Simulation summary

[PBEsol] CoNi5 in P-62m, +2% (0001) biaxial strain: strain normal to the (0001) plane = -1.367 %
[r2SCAN] NbMo3CN3 in P3m1, +0.8% (0001) biaxial strain: strain normal to the (0001) plane = -0.457 %
[r²SCAN+rVV10] Pb2Se3 in R-3c, +0.5% (0001) biaxial strain: strain normal to the (0001) plane = -0.670 %
[r²SCAN+rVV10] Ti2ZrSe2Te4 in P3m1, -0.8% (0001) biaxial strain: strain normal to the (0001) plane = 0.550 %
[r²SCAN+D3(BJ)] TiNBr in R-3m, +1.5% (0001) biaxial strain: strain normal to the (0001) plane = -0.934 %
[r2SCAN] Ti3CoPt2Si3 in P3m1, +2% (0001) biaxial strain: strain normal to the (0001) plane = -1.931 %
[r2SCAN] Co4ZnSi3 in R3, -2.4% biaxial strain in the (0001) plane: strain normal to the (0001) plane = 1.817 %
[r2SCAN] dhcp Al, +2.25% (0001) biaxial strain: strain normal to the (0001) plane = -1.568 %